Calculated properties

* A15 Ti3Pt: r2SCAN density of states within about 0.2 eV of the Fermi level 1.151 states/eV per atom
* Hf2 Mo1 N4 Zr1 [P2/m]: optB86b-vdW (remark: doubtful: it includes the strain energy of another functional's geometry) formation energy -1.61 eV per atom
* Ga1 N4 Sc2 Y1 [I4/mmm]: PET-OMat-S (machine-learned potential) volume 12.1 Å³ per atom
* In5GaAsBi5 [Pmm2]: PBE+D3 formation energy -0.01 eV per atom